Computed values

Ga2AlP3 (space group Cmc21) (Cmc21 order with 33% unlike pairs) was studied in MACE-MPA-0 (machine-learned potential), where its energy relative to the Cmc21 order with 44% unlike pairs equals 0.815 meV/atom.